Q: What does r²SCAN ΔSCF on r²SCAN+rVV10 geometries give for a surface Rh atom (bonded to 9 Rh, and to N of the adsorbate; 0.1 Å above the adsorbate-free surface's top heavy atom) beside the adsorbed product of the step NH3 → NH2* + H* (NH3 dissociates at a bond to H) on bare Rh(111) surface (coverage 1.01 × 10¹⁴ cm⁻²) (remark: the product may have lower forms)?
A: The Rh 3d5/2 binding energy (referenced to the Fermi level, calibrated to one measured line) is 307.23 eV, the Rh 3d5/2 CLS relative to the substrate component is 0.01 eV, the Rh 3d5/2 BE shift from the substrate line (initial-state part only) is -0.14 eV and the Rh 3d5/2 final-state shift vs. the substrate line is 0.15 eV.